Task: estimate the r2SCAN result for V substituting for Ni in Ni2In3 (space group P-3m1) (1 in 12).
Answer: ΔE<sub>sub</sub> 1.25 eV

Q: What does r2SCAN+SOC give for W replacing Ta (W<sub>Ta</sub>) (site 1 of 2) in hexagonal SnTa<sub>4</sub>C<sub>2</sub>As (space group P-6m2) (1 in every 16 substituted)?
A: The ΔE<sub>sub</sub> is 1.69 eV.

Task: estimate the optB88-vdW result for Bi replacing Pt (Bi<sub>Pt</sub>) in 1T-PtSe<sub>2</sub> (1 in every 9 substituted) (remark: doubtful: it includes the strain energy of another functional's geometry).
Answer: ΔE<sub>sub</sub> 0.80 eV

Task: estimate the r2SCAN+D3(BJ) result for Br replacing S (Br<sub>S</sub>) in corundum-type In<sub>2</sub>S<sub>3</sub> (1 in every 18 substituted).
Answer: ΔE<sub>sub</sub> 0.53 eV

Task: estimate the MACE-MPA-0 (machine-learned potential) result for Cr replacing vanadium (Cr<sub>V</sub>) (6-fold site) in monoclinic Mo<sub>3</sub>V<sub>3</sub>B<sub>4</sub> (space group C2) (1 in every 9 substituted).
Answer: ΔE<sub>sub</sub> 0.85 eV

Task: estimate the HSE06 result for Zn substituting for Ga in Sc3GaCN (space group P-3m1) (1 in 6).
Answer: ΔE<sub>sub</sub> 0.67 eV

Q: What does PET-MAD-S 1.6 (machine-learned potential) give for Si replacing Al (Si<sub>Al</sub>) (site 3 of 5) in tetragonal Al<sub>7</sub>Ba<sub>2</sub>Ge (space group P-4m2) (1 in every 28 substituted)?
A: The ΔE<sub>sub</sub> is -0.05 eV.

Q: What does PBEsol give for Pb substituting for Sr (site 2 of 2) in Sr5Cu2O8 (space group I4/mmm) (1 in 15)?
A: The ΔE<sub>sub</sub> is 3.95 eV.

Task: estimate the SOGGA result for S substituting for P in K3InP2 (space group C2/c) (1 in 8).
Answer: ΔE<sub>sub</sub> -0.81 eV

Task: estimate the WC result for Sb substituting for Fe in Fe2Al3Si (space group Fd-3m) (1 in 8) (remark: doubtful: it includes the strain energy of another functional's geometry).
Answer: ΔE<sub>sub</sub> 3.96 eV

Q: What does MACE-MPA-0 (machine-learned potential) give for Ga replacing Al (Ga<sub>Al</sub>) (7-fold site) in orthorhombic Al<sub>5</sub>Zn<sub>2</sub>Sr (space group Immm) (1 in every 20 substituted)?
A: The ΔE<sub>sub</sub> is -0.12 eV.

Task: estimate the HSE06 result for As replacing Sn (As<sub>Sn</sub>) in stannite-type SnZnAg<sub>2</sub>S<sub>4</sub> (1 in every 4 substituted) (remark: doubtful: it includes the strain energy of another functional's geometry).
Answer: ΔE<sub>sub</sub> 2.12 eV

Q: What does HSE06 give for Mn replacing Ru (Mn<sub>Ru</sub>) in cubic RuLa<sub>4</sub>Mg (space group F-43m) (1 in every 4 substituted) (remark: doubtful: it includes the strain energy of another functional's geometry)?
A: The ΔE<sub>sub</sub> is 1.66 eV.

Task: estimate the HSE06 result for Sr substituting for La in LaSc5Al4 (space group P4/mmm) (1 in 4).
Answer: ΔE<sub>sub</sub> 1.01 eV

Task: estimate the HSE06 result for Rh replacing Ir (Rh<sub>Ir</sub>) in tetragonal InIr<sub>4</sub>Se<sub>8</sub> (space group I-4m2) (1 in every 8 substituted).
Answer: ΔE<sub>sub</sub> -0.72 eV

Q: What does HSE06 give for Cu replacing Cr (Cu<sub>Cr</sub>) in trigonal CrTa<sub>2</sub>C<sub>3</sub> (space group P-3m1) (1 in every 8 substituted)?
A: The ΔE<sub>sub</sub> is 3.62 eV.